Calculations on YHf2N3 (C2/m) with r²SCAN yield a heat of formation of -1.9 eV/atom.

Calculations on As1 Hf1 Ni1 (#62) with r²SCAN yield a heat of formation of -0.8 eV/atom.

With r²SCAN, we obtain for In2 N1 Ti2 (#166) a heat of formation of -0.9 eV/atom.

Calculations on Ni2V2O7 (P21/c) with r²SCAN yield a heat of formation of -2.1 eV/atom.

Calculations on Cu1 Ni1 Ti1 (#107) with r²SCAN yield a heat of formation of -0.3 eV/atom.

Calculations on In1 Sb1 Se1 (#62) with vdW-DF3-opt2 yield a heat of formation of -0.3 eV/atom.

With r2SCAN+rVV10, we obtain for NbWSe4 (Pm) a heat of formation of -0.8 eV/atom.

Calculations on In24RuAs7Se24 (P1) with r2SCAN+rVV10 yield a heat of formation of -0.5 eV/atom.

With r²SCAN, we obtain for Fe7 Ni5 (#65) a heat of formation of 0.0 eV/atom.

Calculations on HfZrCN (R3m) with r²SCAN yield a heat of formation of -1.5 eV/atom.

Calculations on Cl1 F71 In12 P12 (#8) with r²SCAN yield a heat of formation of -2.6 eV/atom.

Calculations on B2 O6 Tl2 Zr1 (#166) with r2SCAN+rVV10 yield a heat of formation of -2.5 eV/atom.

Calculations on Rb2PbO2 (P-1) with r2SCAN+rVV10 yield a heat of formation of -1.4 eV/atom.

With r2SCAN+rVV10, we obtain for monoclinic GeP a heat of formation of 0.0 eV/atom. Experimentally, GeP (C2/m) has a formation enthalpy of -21 kJ/mol (298.15 K).

Calculations on Mg3Ir (P63/mmc) with BEEF-vdW yield a heat of formation of -0.3 eV/atom.

Calculations on O16 Ti3 V5 (#8) with r2SCAN+U yield a heat of formation of -2.7 eV/atom.

Calculations on Ce2BiTe (P4/mmm) with r2SCAN+rVV10 yield a heat of formation of -1.4 eV/atom.

With r²SCAN, we obtain for GaAsO4 (Cmmm) a heat of formation of -1.6 eV/atom. As measured, GaAsO4 (P3121) has a formation enthalpy of -240.6 kcal/mol (298 K).

Calculations on Bi8 K2 Se13 (#12) with r2SCAN+rVV10 yield a heat of formation of -0.6 eV/atom.

Calculations on Ca8Mg8(AsO4)7(SeO4)F8 (C2) with r2SCANh yield a heat of formation of -2.7 eV/atom.

Calculations on Hf1 Ir1 Ni2 (#123) with r²SCAN yield a heat of formation of -0.6 eV/atom.

With r2SCAN+D4, we obtain for Ge1 Sb2 Se4 (#166) a heat of formation of -0.2 eV/atom.

With HSE06, we obtain for As1 Nb1 O4 (#52) a heat of formation of -2.0 eV/atom.

With r2SCAN+rVV10, we obtain for Sr4In2N (I41/amd) a heat of formation of -0.7 eV/atom.

Calculations on Au2 Ba1 Ge1 Se4 (#23) with HSE06 yield a heat of formation of -0.8 eV/atom.

Calculations on Al1 In3 P4 (#215) with HSEsol yield a heat of formation of -0.4 eV/atom.

Calculations on perovskite CaSnO₃ with r²SCAN yield a heat of formation of -2.5 eV/atom.

With r2SCAN+rVV10, we obtain for Mo1 O4 W1 (#2) a heat of formation of -2.2 eV/atom.

With r2SCAN+U, we obtain for Er2 Np1 O6 (#136) a heat of formation of -3.6 eV/atom.

Calculations on Al3 Ca2 Si1 (#191) with r²SCAN yield a heat of formation of -0.4 eV/atom.

With r2SCANh, we obtain for Au7 O32 Sc1 Sr20 (#121) a heat of formation of -2.3 eV/atom.

With r²SCAN, we obtain for ScZr4N (C2/c) a heat of formation of -0.7 eV/atom.